{"compound": "Ge₃Si₅C₄", "space_group": "P3m1", "method": "PBE", "mean density of states in a window of roughly ±0.4 eV centred on E_F [states/eV per atom]": 0.170}
{"compound": "Sn2WMoS8", "space_group": "Pmm2", "system": "+1.5% uniaxial strain along [100]", "method": "LDA", "mean density of states in a window of roughly ±0.4 eV centred on E_F [states/eV per atom]": 0.327}
{"compound": "HfWTi₂O₈ (hafnium tungsten titanium oxide)", "space_group": "Pmm2", "system": "(001) plane strained biaxially by -0.75%", "method": "r2SCAN", "mean density of states in a window of roughly ±0.4 eV centred on E_F [states/eV per atom]": 0.132}
{"compound": "Ga₃N₂P", "space_group": "P6₃mc", "system": "under an applied pressure of 6 GPa", "method": "RPBE+SOC", "mean density of states in a window of roughly ±0.4 eV centred on E_F [states/eV per atom]": 0.058}
{"compound": "ZrTiN2", "space_group": "Cmmm", "system": "+1% biaxial strain in the (010) plane", "method": "r2SCAN+rVV10", "mean density of states in a window of roughly ±0.4 eV centred on E_F [states/eV per atom]": 0.392}
{"compound": "Co-Ni-Cu-Pd compound Co₂Ni₂CuPd", "space_group": "P3m1", "system": "uniaxial [0001] strain of +2%, laterally clamped", "method": "PBE", "mean density of states in a window of roughly ±0.4 eV centred on E_F [states/eV per atom]": 1.193, "spin polarization near the Fermi level [%]": -67.93, "maximum atom-resolved spin moment [μ_B]": 1.854, "strain energy per atom [meV atom⁻¹]": 4.516, "uniaxial stress (tension positive) [GPa]": 5.924}
{"compound": "Mn5Si3-type pentaniobium trisilicide", "method": "r2SCAN", "remark": "doubtful: the average over energy may be far from the value at the Fermi level itself, and can even change the other way", "mean density of states in a window of roughly ±0.4 eV centred on E_F [states/eV per atom]": 0.642}
{"compound": "Sr₂FeO₃F", "space_group": "P4/nmm", "system": "ferromagnetic order", "method": "WC", "remark": "doubtful", "mean density of states in a window of roughly ±0.4 eV centred on E_F [states/eV per atom]": 0.320, "spin polarization near the Fermi level [%]": -59.15}
{"compound": "SnPbSi₂P₂As₂", "space_group": "Cm", "method": "r2SCAN", "mean density of states in a window of roughly ±0.4 eV centred on E_F [states/eV per atom]": 0.320}
{"compound": "K2Sr8Si3S5", "space_group": "Fmm2", "system": "at 1 GPa", "method": "PBE+SOC", "remark": "doubtful: the average over energy may be far from the value at the Fermi level itself, and can even change the other way", "mean density of states in a window of roughly ±0.4 eV centred on E_F [states/eV per atom]": 0.468}
{"compound": "Ta₂WMoSe₈ (tantalum tungsten molybdenum selenide)", "space_group": "P3m1", "method": "LDA", "mean density of states in a window of roughly ±0.4 eV centred on E_F [states/eV per atom]": 0.358}
{"compound": "Pb₃Si₅C₄Ge₄", "space_group": "Pm", "method": "PBEsol", "mean density of states in a window of roughly ±0.4 eV centred on E_F [states/eV per atom]": 0.315}
{"compound": "W₂SeTe₃", "space_group": "Pm", "system": "uniaxial [010] strain of +3%, laterally clamped", "method": "r2SCAN+D3(BJ)", "mean density of states in a window of roughly ±0.4 eV centred on E_F [states/eV per atom]": 0.229, "strain energy per atom [meV atom⁻¹]": 9.215, "uniaxial stress (tension positive) [GPa]": 3.870}
{"compound": "Zr5CuPb3", "space_group": "P63/mcm", "system": "+1% biaxial strain in the (0001) plane", "method": "r2SCAN+SOC", "mean density of states in a window of roughly ±0.4 eV centred on E_F [states/eV per atom]": 0.741}
{"compound": "nickel germanide", "space_group": "Pnma", "system": "keeping the RhGe lattice", "method": "PBE", "mean density of states in a window of roughly ±0.4 eV centred on E_F [states/eV per atom]": 0.442}
{"compound": "Cu2CoSiS4", "space_group": "I-42m", "system": "at 5 GPa", "method": "PBEsol", "mean density of states in a window of roughly ±0.4 eV centred on E_F [states/eV per atom]": 0.417, "maximum atom-resolved spin moment [μ_B]": 1.819}
{"compound": "Si8C7Ge", "space_group": "Pm", "system": "+0.5% biaxial strain in the (001) plane", "method": "PBE+D3(BJ)", "mean density of states in a window of roughly ±0.4 eV centred on E_F [states/eV per atom]": 0.084}
{"compound": "parkerite-type Pd₃Bi₂Se₂", "system": "(010) plane strained biaxially by +2%", "method": "PBEsol", "mean density of states in a window of roughly ±0.4 eV centred on E_F [states/eV per atom]": 0.330, "strain energy per atom [meV atom⁻¹]": 4.654, "average in-plane normal stress (+ tensile, − compressive) [GPa]": 1.790}
{"compound": "cubic rhenium trioxide", "system": "initial structure: R3̄c", "method": "PBEsol", "remark": "doubtful", "mean density of states in a window of roughly ±0.4 eV centred on E_F [states/eV per atom]": 0.213}
{"compound": "ZrTi₅N₆ (zirconium titanium nitride)", "space_group": "C2/m", "method": "PBE", "mean density of states in a window of roughly ±0.4 eV centred on E_F [states/eV per atom]": 0.432}
{"compound": "Co-Ni-Al compound CoNi₂Al₃", "space_group": "C2/m", "method": "revPBE", "mean density of states in a window of roughly ±0.4 eV centred on E_F [states/eV per atom]": 0.595}
{"compound": "ScBN₂", "space_group": "P6̄m2", "method": "rev-vdW-DF2", "mean density of states in a window of roughly ±0.4 eV centred on E_F [states/eV per atom]": 0.285}
{"compound": "RuPtIr₄Si₆ (ruthenium platinum iridium silicide)", "space_group": "I4̄2m", "system": "keeping the RuPtNi₄Si₆ lattice", "method": "PBE", "mean density of states in a window of roughly ±0.4 eV centred on E_F [states/eV per atom]": 0.471}
{"compound": "NbMo₃S₈ (niobium molybdenum sulfide)", "space_group": "P6̄m2", "method": "LDA", "remark": "doubtful", "mean density of states in a window of roughly ±0.4 eV centred on E_F [states/eV per atom]": 0.188}
{"compound": "WMnCo2P2", "space_group": "Pmn21", "system": "+1% biaxial strain in the (100) plane", "method": "PBEsol", "mean density of states in a window of roughly ±0.4 eV centred on E_F [states/eV per atom]": 0.740, "spin polarization near the Fermi level [%]": 2.11, "maximum atom-resolved spin moment [μ_B]": 2.721, "strain energy per atom [meV atom⁻¹]": 1.932, "average in-plane normal stress (+ tensile, − compressive) [GPa]": 2.784}
{"compound": "Hf2CN", "space_group": "Pmmm", "method": "PBE", "mean density of states in a window of roughly ±0.4 eV centred on E_F [states/eV per atom]": 0.225, "ΔE relative to the Pm configuration [meV atom⁻¹]": -4.406}
{"compound": "ZrPtSi₂ (zirconium platinum silicide)", "space_group": "Pmma", "method": "PBE", "mean density of states in a window of roughly ±0.4 eV centred on E_F [states/eV per atom]": 0.511}
{"compound": "Ga₃N₂Sb", "space_group": "P3m1", "system": "keeping the Ga₃N₂As lattice", "method": "r2SCAN", "mean density of states in a window of roughly ±0.4 eV centred on E_F [states/eV per atom]": 0.226}
{"compound": "Mo-Pt-Al compound Mo₆PtAl", "space_group": "P4̄m2", "method": "LAK", "mean density of states in a window of roughly ±0.4 eV centred on E_F [states/eV per atom]": 0.692}
{"compound": "Nb5P6", "space_group": "P63/mcm", "method": "r2SCAN", "mean density of states in a window of roughly ±0.4 eV centred on E_F [states/eV per atom]": 0.475}
{"compound": "Pb₃CdSn₂Te₆ (lead cadmium tin telluride)", "space_group": "Cmmm", "method": "PBEsol", "remark": "doubtful", "mean density of states in a window of roughly ±0.4 eV centred on E_F [states/eV per atom]": 0.119}
{"compound": "ZrV₅CN₅", "space_group": "P3m1", "system": "(0001) plane strained biaxially by +1%", "method": "PBE", "mean density of states in a window of roughly ±0.4 eV centred on E_F [states/eV per atom]": 0.484}